Formula  Space group  Method  Electronic permittivity by r2SCAN
orthorhombic Ag2HfS3  Cmce, orthorhombic  r²SCAN  8.99
rhombohedral magnesium hafnate  R-3, rhombohedral  r²SCAN  3.71
beta-dirubidium oxalate  -  r²SCAN  2.42
monoclinic Zn2Sn2Sb3P  C2, monoclinic  r²SCAN  16.04